Calculations on half-Heusler TiNiGe (F-43m) with DFT (PBEsol) yield a long-wavelength refractive index (mean over directions) of 4.657 and a birefringence (extraordinary less ordinary index) of 0.000.